Calculations on a Si dangling bond (backed by two Si and one O) near the interface of SiO2 on Si0.75Ge0.25(001) strained to Si (0.8 Å into the Si0.75Ge0.25 from interface 2) with HISS (remark: one site in one model; the same calculation in HSE06 failed its lab check on Si and SiC) yield an effective correlation energy U (charge 0) of 1.03 eV.
With RPBE//rev-vdW-DF2, we obtain for the reaction Mo(C6H6)2* → Mo(cyclo[CCHCHCHCHCH])(C6H6)* + H* on Mo(110) precovered with 9.1 NH per nm² (slab area 1.75 × 10⁻¹⁴ cm² per cell) (remark: the layer rearranges into a higher form than its reference, and a lower one may exist; the barrier may be too high, as the path starts above the reactants' lowest state; the reactant is unbound in this method, so this means little) an activation barrier from the adsorbed reactant of 0.96 eV.
Calculations on the point defect C_{Al} in AlN (charge 0, spin 1/2, about Cs symmetry, nucleus: N with 1 C at 1.48 Å and 3 Al at 1.94 to 2.03 Å, 1.48 Å from the atom with the most spin) with HSE06 hybrid DFT yield a principal ¹⁴N hyperfine value (smallest in size) of 0.30 MHz, a principal ¹⁴N hyperfine value (middle in size) of -5.00 MHz, a principal ¹⁴N hyperfine value (largest in size) of -5.86 MHz and a core-polarization part of the isotropic ¹⁴N hyperfine coupling of -0.26 MHz.
With r2SCAN meta-GGA, we obtain for the point defect Vac_{N} in orthorhombic Si2N2O (Cmc21) (charge state +1) (remark: the vacancy's electrons may be shared out unevenly) a Bader charge of Si (one atom 1.7 Å from the defect's centre, the 3rd highest in value of 3 sorts there) of 2.46 e, a Bader charge of Si (one atom 1.7 Å from the defect's centre, the 2nd highest in value of 3 sorts there) of 2.56 e, a Bader charge of Si (one atom 1.7 Å from the defect's centre, the highest in value of 3 sorts there) of 2.63 e, a Bader charge of O (mean over 3 atoms 2.6 Å from the defect's centre) of -1.63 e, a Bader charge of N (one atom 2.7 Å from the defect's centre) of -2.29 e and a Bader charge of N (mean over 5 atoms 2.8 Å from the defect's centre) of -2.29 e.
Calculations on a substrate-free layer, 0.67 nm thick, parallel to the (111) plane of cubic Ir (Fm-3m) (slab of 3 atomic layers, ordered O adlayer (7.8 atoms/nm²) on the top surface, 300 K, transport along [10-1], projected onto atomic spheres) with r2SCAN meta-GGA (remark: magnetic here, unlike the bulk, perhaps spuriously; functionals differ widely on its moments) yield a share of the ballistic conductance (on the adsorbed O) of 2.2 %, a share of the ballistic conductance (layer 1 from the top) of 29.7 %, a share of the ballistic conductance (layer 2 from the top) of 32.5 % and a share of the ballistic conductance (layer 3 from the top) of 35.5 %.
Calculations on the gas-phase transition state leading from Ir(CH2CHCH2)(CO)2 and HCl to the oxidative-addition product IrH(CH2CHCH2)Cl(CO)2 (reaction path with 2S+1 = 1) with ωB97X-D3(BJ) yield a Cl-H distance (breaking bond) of 1.61 Å, a Cl-H Mayer bond order (breaking bond) of 0.44, a Ir-Cl distance (forming bond) of 2.62 Å, a Ir-Cl Mayer bond order (forming bond) of 0.41, a Ir-H distance (forming bond) of 1.67 Å and a Ir-H Mayer bond order (forming bond) of 0.50.
With r2SCAN+rVV10//rev-vdW-DF2, we obtain for the dissociation of adsorbed SiCl4 into adsorbed SiCl3 and Cl on N-covered, Si-terminated tetragonal MoSi2(112) (7.3 N nm⁻²) (slab area 1.24 × 10⁻¹⁴ cm² per cell) (remark: not checked against measurements; the surface itself rearranges; the layer rearranges into a lower form than its reference; the layer has a lower arrangement that the search missed; may include a further rebuilding of the surface) a reaction energy (each species adsorbed separately) of -0.87 eV.
Calculations on Ni4 cluster adsorbed on the bare WC(0001) surface with W termination (lowest total energy among the structures sampled, no cluster-surface reaction) with RPBE (remark: the same calculation in r2SCAN+rVV10 missed its lab check) yield a binding energy per atom against isolated adatoms (positive if bound) of 0.12 eV, an energy to detach one atom as an isolated adatom of 0.15 eV, an energy per atom relative to the bulk metal of -0.10 eV, a binding energy per atom against free atoms (positive if bound) of 4.24 eV and an energy to split into adsorbed clusters of 2 and 2 atoms of 0.36 eV.
Calculations on substitutional Zn on the Sn site in freestanding SnO monolayer with HSE06 hybrid DFT (remark: a further charge may be stable) yield a most stable charge with Fermi level in mid gap of 0.00 e, a highest stable charge of 0.00 e and a lowest stable charge of -1 e.
With r2SCAN with HSE06 band edges, we obtain for interstitial Cu in wurtzite ZnO (P63mc) (remark: a lower state may be missing) a highest stable charge of 2 e and a lowest stable charge of 0.00 e.
Calculations on the reaction HCN* → CH* + N* on Hf/N-terminated HfN(100) with rev-vdW-DF2 (remark: this method missed its lab check; the program warned about an electronic state; a much lower path may exist) yield an activation barrier from the adsorbed reactant of 2.50 eV and an energy of the transition state relative to the gas-phase reactant of 0.69 eV.
Calculations on the point defect Ni_{Ga} in GaN (charge 0, spin 3/2, about C3v symmetry, nucleus: Ga with 4 N at 1.94 to 1.95 Å, 3.18 Å from the atom with the most spin, mean of 6 alike) with HSE06 hybrid DFT (remark: the isotropic part lacks core polarization) yield an isotropic ⁶⁹Ga hyperfine coupling a of -2.57 MHz and an axial ⁶⁹Ga hyperfine coupling b (A∥ = a + 2b) of 0.86 MHz.
With RPBE//rev-vdW-DF2, we obtain for the reaction cyclo[CH(SiCl3)CHCHCHCH]* → cyclo[CH(SiCl2)CHCHCHCH]* + Cl* on Ni-terminated δ-Ni2Si(100) (axes b < a < c) (remark: not checked against measurements) a reaction energy (each species adsorbed separately) of -0.64 eV.
With PBEsol on HSE06 geometries, we obtain for Ni on Hf's site in monoclinic HfO2 (P21/c) (charge +2, spin 1, about C1 symmetry, nucleus: O with 1 Ni at 2.01 Å and 3 Hf at 2.19 to 2.58 Å, 2.96 Å from the atom with the most spin) (remark: a lower, rearranged state exists) an isotropic ¹⁷O hyperfine coupling a of -4.36 MHz, an axial ¹⁷O hyperfine coupling b (A∥ = a + 2b) of -7.09 MHz, a quadrupole coupling eQVzz/h of ¹⁷O of -5.06 MHz and a net spin on the atom (in its Voronoi cell) of 0.096 electrons.
With r2SCAN meta-GGA, we obtain for O segregated to the coincidence interface between Ir(111) and TiN(001) (one solute per 1.02 nm² of interface, lattice-matched at 16:11 surface cells with a 4.3° twist, mismatch strain of 3.6% and 0.3% taken up by TiN) (remark: this method missed its lab check; an idealized interface, with no sites tried inside the TiN) a Rice-Wang change in the work of separation per solute atom (negative if embrittling) (solute on the Ir fracture surface) of -1.17 eV and a change in the work of separation per area (solute on the Ir fracture surface) of -0.18 J/m².
Calculations on Y-substituted polar orthorhombic HfO2 with Y on 6.25% of cation sites and 1.56% of the O sites vacant to compensate it (Hf30Y2O63 SQS (one configuration), (001) film, in-plane strain -2% biaxial, single domain, long axis labelled 1, polarization axis labelled 3 with its sense taken from the fluorite parent) with DFT (PBEsol) (remark: not checked against measurements) yield a piezoelectric constant d33,f of a clamped film (along its normal) of -1.85 pm/V.
Calculations on the F dopant at the O site of amorphous In-Zn-O with cation ratio In:Zn = 1:5 (Fermi level at the conduction-band minimum, relative to ½F2 and ½O2) with DD-PBE0 (remark: a learned potential made the glass; not checked against measurements; some of its traps are shallow in r2SCAN, and may ionise in a larger cell) yield a standard deviation over sites of the formation energy (charge -1) of 0.55 eV.
Calculations on a shorted capacitor of polar (Pca21) ZrO2 (001) between N-ended VN(111) electrodes (8 cation planes thick, rock-salt VN strained to fit the film, abrupt single-domain model, polarization counted from cubic fluorite, planes counted from the interface that the polarization points away from) with r2SCAN+rVV10 (remark: not checked against measurements; the electrode is strained by up to 5.0%; an electrode reconstructed) yield a mean cation Bader charge in cation plane 7 of 2.68 e and a mean cation Bader charge in cation plane 8 of 2.59 e.
Calculations on gaseous TiH2Cl2⁺ (doublet, rearranged, cation of: dichlorodihydridotitanium) with ωB97X-D3(BJ) yield a shortest Ti-H distance of 2.049 Å and a shortest Ti-Cl distance of 2.129 Å.
With HSE06//r2SCAN+rVV10, we obtain for the removal of one surface atom as MgF2(g) on MgO(100), initially unterminated, after 2.8 O/nm² were exchanged for 2 F each (periodic surface cell, 1.41 nm² in area) (remark: not checked against measurements; a rebuilt layer, which a real surface needn't reach; an upper bound) a removal energy (at the easiest site found, with any ligands taken from the surface) of 4.72 eV.
With PBEsol on r2SCAN geometries, we obtain for 1/2[1-10](110) slip in cubic BN (F-43m) (remark: not checked against measurements; the true top may lie between two points) a unstable stacking fault energy (also relaxed sideways) of 6236 mJ/m².
Calculations on gaseous NEt2 (name: diethylaminyl radical) with ωB97M-V//ωB97X-D3(BJ) yield a N 2p share of the orbital emptied by vertical ionization of 73 %, a H 1s share of the orbital emptied by vertical ionization of 22 %, a C 2p share of the orbital emptied by vertical ionization of 4 % and a root-mean-square radius of the orbital emptied by vertical ionization of 1.4 Å.
With HSE06 on r2SCAN geometries, we obtain for an In atom (neighbours O at 2.11, 2.14, 2.15 and 2.30 Å; nearest metal Ga at 2.97 Å; 1.7 Å from the defect) with the most spin in its sphere at an O vacancy (charge +1; the missing O was bonded to 2 In and 1 Ga; nearest metals In at 1.7 Å, In at 2.1 Å, Ga at 2.1 Å, Ga at 3.2 Å and Zn at 3.4 Å) in a-InGaZnO (In:Ga:Zn = 2:1:2) (remark: not checked against measurements; a learned potential made the glass; it may ionize in a larger cell; this method's Ga and In couplings were 30 to 70% too small in two measured radicals; the isotropic part lacks core polarization; this form is never the stable one in HSE06) an isotropic ¹¹⁵In hyperfine coupling of 2674 MHz, a principal ¹¹⁵In hyperfine value (smallest in size) of 2601 MHz, a principal ¹¹⁵In hyperfine value (middle in size) of 2608 MHz and a principal ¹¹⁵In hyperfine value (largest in size) of 2814 MHz.
Calculations on an O atom (bonded to 2 In and 2 Ga; 3.90 Å from the defect) at an O vacancy (charge +2; the missing O was bonded to 1 In, 2 Ga and 1 Zn; nearest metals Ga at 2.1 Å, In at 2.2 Å, Ga at 2.3 Å, Zn at 2.4 Å and Ga at 3.6 Å) in non-crystalline InGaZnO4 formed by cooling at 270 kelvin per picosecond with r2SCAN meta-GGA (remark: not checked against measurements; a learned potential made the glass; without the cell's charged background, about 0.2 eV higher per unit of positive charge; with the core hole its sign may differ) yield an initial-state O 1s binding-energy shift (relative to its element's mean in the defect-free film) of 1.05 eV and an initial-state O 1s binding-energy shift (relative to the same atom without the defect) of 0.46 eV.